DFT results

Compound; Space group; System; Functional; Remark; Result
Cd3Br4Cl2; P-1, no. 2; ultrathin sheet, layer count 1; HSE06@PBE; -; calculated min. direct gap 4.663 eV
galena (PbS); Fm-3m, no. 225; (001)-oriented surface, 9.0 Å thin film; PBEsol; doubtful: it includes the strain energy of another functional's geometry; surface formation energy 0.3 J/m²